Q: What does PBEsol give for the (11-20) surface of Ce2O2S (space group P-3m1) (3.9 Å film)?
A: The total magnetic moment per atom is 0.4 μB/atom.

Q: What does SOGGA give for the (11-20) surface of Fe5Ge (space group P-3m1) (8.0 Å film)?
A: The total magnetic moment per atom is 1.9 μB/atom.

Q: What does HSE06 give for tetragonal GdFe2B2(101) (space group I4/mmm) (10.0 Å thick film)?
A: The total magnetic moment per atom is 2.2 μB/atom.

Q: What does LDA give for tetragonal UCuAs2(100) (space group P4/nmm) (3.9 Å thick film)?
A: The total magnetic moment per atom is 0.3 μB/atom.

Task: estimate the PBEsol result for tetragonal Hf2NiAg3(110) (space group P4mm) (4.8 Å thick film).
Answer: total magnetic moment per atom 0.0 μB/atom

Task: estimate the PBEsol result for the (100) surface of MnNiCu2 (space group I4/mmm) (3.5 Å film).
Answer: total magnetic moment per atom 1.2 μB/atom

Task: estimate the PBEsol result for the (10-10) surface of Ti6CoSe2 (space group P-62m) (17.8 Å film).
Answer: total magnetic moment per atom 0.1 μB/atom

Task: estimate the PBEsol result for the (100) surface of orthorhombic CaVO3 (space group Pnma) (10.6 Å film).
Answer: total magnetic moment per atom 0.1 μB/atom

Task: estimate the HISS result for rhombohedral Ir2CoPt(11-20) (space group R3m) (6.7 Å thick film).
Answer: total magnetic moment per atom 1.0 μB/atom

Task: estimate the PBEsol result for elpasolite Rb2NaCrF6(110) (11.9 Å thick film).
Answer: total magnetic moment per atom 0.3 μB/atom

Task: estimate the PBEsol result for tetragonal VO2(100) (space group I4/m) (5.0 Å thick film).
Answer: total magnetic moment per atom 0.3 μB/atom

Task: estimate the HSE06 result for tetragonal RuPtNi2(100) (space group I-4m2) (3.6 Å thick film).
Answer: total magnetic moment per atom 1.1 μB/atom

Q: What does r2SCAN+SOC give for L12 CrPt3(111) (4.5 Å thick film) (remark: doubtful)?
A: The total magnetic moment per atom is 0.8 μB/atom.

Q: What does HSE06 give for the (10-10) surface of Ag2CrO2 (space group P-3m1) (7.6 Å film)?
A: The total magnetic moment per atom is 0.6 μB/atom.

Task: estimate the AM05 result for the (11-20) surface of CoNiCu3 (space group R3m) (3.7 Å film).
Answer: total magnetic moment per atom 0.5 μB/atom

Task: estimate the OFR2 result for tetragonal PuOI (space group P4/nmm).
Answer: total magnetic moment per atom 1.7 μB/atom

Q: What does WC give for tetragonal Fe4Zn3 (space group I4/mmm)?
A: The total magnetic moment per atom is 1.2 μB/atom.

Task: estimate the PBEsol result for tetragonal CePt2RhB (space group P4/mmm).
Answer: total magnetic moment per atom 0.1 μB/atom

Q: What does HSE06 give for tetragonal BaMn2Ge2(101) (space group I4/mmm) (7.7 Å thick film)?
A: The total magnetic moment per atom is 1.2 μB/atom.

Q: What does PBEsol give for monoclinic Co5Cu2 (space group C2/m)?
A: The total magnetic moment per atom is 1.1 μB/atom.

Q: What does GAM give for NbFeCoGa (space group F-43m)?
A: The total magnetic moment per atom is 0.3 μB/atom.

Q: What does optB88-vdW give for monoclinic SrAgCrTe3(010) (space group P21/m) (8.4 Å thick film)?
A: The total magnetic moment per atom is 0.5 μB/atom.

Q: What does HSE06 give for the (100) surface of Cd4FeOSe4 (space group I-4) (18.1 Å film)?
A: The total magnetic moment per atom is 0.4 μB/atom.

Q: What does PBEsol give for orthorhombic CaNi2O5(100) (space group Pmmn) (7.2 Å thick film)?
A: The total magnetic moment per atom is 0.2 μB/atom.